First-principles data

Formula; System; Functional; Remark; Result
reaction in water in which peracetic acid oxidizes the Si–Si bond of SiH₂(OH)–SiH₂F (a molecular model of silicon); multistep oxidation in 1 M etchant with 3 extra explicit solvent waters; r2SCAN-D4/SMD//B3LYP-D4; this method missed its lab check; "ΔG(separated reactants → reactant complex) at 25 °C 10.2 kJ mol⁻¹; G(intermediate) − G(separated reactants) with the bond still intact at 25 °C 21.6 kJ mol⁻¹; Gibbs free energy change from the free reactants to the second transition state (Si–O bond forms as the Si–Si and O–O bonds break) at 25 °C 21.8 kJ mol⁻¹; Gibbs free energy of the product complex relative to the separated reactants at 25 °C -547.8 kJ mol⁻¹"
non-crystalline GaF₃; reaction Ga* + 3 F* + CH4(g) → Ga vacancy + GaF2(CH3)(g) + HF(g) at a top Ga atom (originally bonded to 5 F), A = 1.39 nm² per surface cell; rev-vdW-DF2//r2SCAN+rVV10; "r2SCAN+rVV10 missed its lab check on which materials etch; one site of one small amorphous model"; ΔE_overall per atom removed 2.92 eV
TiCl4 adsorbed on bare monoclinic WO3(001); coverage 0.92 per nm², intact; r2SCAN+rVV10; -; "adsorbate net charge from Bader analysis 0.04 e; E_vac(after adsorption) − E_vac(before adsorption) 0.24 eV"
hexagonal La₂O₃; oxygen-site nitrogen (N_O), charge 0, spin 1/2, on the O site with 6 La at a mean 2.73 Å, about D3d symmetry, nucleus: La with 7 O at 2.36 to 2.74 Å, 4.78 Å from the atom with the most spin, mean of 6 alike; r2SCAN on HSE06 geometries; -; net unpaired spin inside the atomic Voronoi polyhedron 0.000 electrons
amorphous Ga-Zn-O with Ga:Zn = 1:2; "Zn atom (neighbours O at 1.92, 2.05, 2.10 and 2.12 Å; nearest metal Ga at 2.76 Å; 2.42 Å from the defect) at an O vacancy (charge +2; the missing O was bonded to 2 Ga and 2 Zn; nearest metals Ga at 2.1 Å, Zn at 2.4 Å, Zn at 2.8 Å, Ga at 3.0 Å and Zn at 3.4 Å)"; LAK on r2SCAN geometries; "such values missed their lab check; a learned potential made the glass; includes a lasting rearrangement of the glass"; "⁶⁷Zn NMR quadrupolar coupling parameter C_Q 23.2 MHz; EFG tensor asymmetry 0.62"
amorphous La2Si2O7; reaction La-O + H2O → La-OH + H-O of one molecule with one La-O bond, at one 2.43 Å bond picked as typical, with the attacked La bonded to 8 O, and the leaving O to 1 Si and 2 La at angles of 108° and 157° to the bond; r2SCAN+rVV10; "this method missed its lab check on reaction energies; a learned potential made the glass; other bonds change too; the search is unsure in glasses with a metal"; E(product) − E(empty glass) − E(free molecule) -0.38 eV
romarchite (OSn); hydrogen-vacancy pair (Hᵢ–V_Sn), charge -1, atom: O with 1 H at 0.97 Å and 3 Sn at 2.29 to 2.34 Å, 1.0 Å from the defect; r2SCAN ΔSCF; such values missed their lab check; "EB(O 1s) − EB(O 1s, perfect crystal) 1.33 eV; initial-state term of ΔEB(O 1s) (defective minus perfect crystal) 0.47 eV; final-state contribution to the O 1s core-level shift relative to the perfect crystal 0.86 eV"
Cl-exchanged Si(110):H (one H per top Si atom) with 2.4 H per nm² converted to Cl; A = 1.25 nm² per surface cell; r2SCAN+rVV10; -; "mean net atomic charge (Bader) of added Cl with 1 Si neighbors -0.77 e; mean Cl-Si bond distance for added Cl coordinated to 1 Si 2.088 Å"
the gas-phase dissociation InMe(NH2)2 → In(NH2)2 + CH3; -; CCSD(T)//ωB97X-D3(BJ); not checked against measurements; bond dissociation energy (BDE) at 0 K 2.76 eV
transition state of the gas-phase ligand exchange Rh(MeCp)(chd) + AlH3 → RhH(chd) + AlH2(MeCp); "singlet path, step 1 of 2; chd: 1,3-cyclohexadiene"; ωB97X-D3(BJ); -; "imaginary frequency ν‡ (absolute value) 232 1/cm; length of the extra rhodium-aluminum bond connecting the two reaction partners 2.97 Å; order of the additional rhodium-aluminum bond between the two reacting species from Mayer analysis 0.18; sum of Hirshfeld charges on the atoms of the first reactant 0.29 e"
amorphous Ga-Zn-O with Ga:Zn = 1:1; "O atom (neighbours Ga at 1.86 Å (which has 4 O), Ga at 1.86 Å (3 O), Zn at 2.00 Å (4 O); 2.9 Å from the defect) at an O vacancy (charge +1; the missing O was bonded to 2 Ga and 1 Zn; nearest metals Ga at 1.7 Å, Ga at 1.9 Å, Zn at 2.6 Å, Zn at 2.8 Å and Ga at 3.3 Å)"; DFT-r2SCAN; "not checked against measurements; a learned potential made the glass; it may ionize in a larger cell; this form is never the stable one in HSE06"; "A_iso(¹⁷O) -80.0 MHz; ¹⁷O hyperfine principal value (smallest in magnitude) -65.0 MHz; intermediate-magnitude principal value of the ¹⁷O hyperfine tensor -66.0 MHz; ¹⁷O hyperfine coupling Azz (largest-magnitude principal value) -108 MHz"
bare TiN(100); ordered monolayer of the carboxylic acid C3H6O2 (R-COOH → RCOO* + ½ H2, R = ethyl), 4.48 molecules per nm², 2 per cell; BEEF-vdW on rev-vdW-DF2 geometries; not checked against measurements; "energy change per molecule on reaction of the gas with the uncoated surface (negative if energy is released) -2.17 eV; WF of the uncoated surface 3.14 eV"